| compound | symmetry | theory | average volume per atom [Å^3/atom] |
|---|---|---|---|
| RhAl3 | P4/nmm | rev-vdW-DF2 | 15.2 |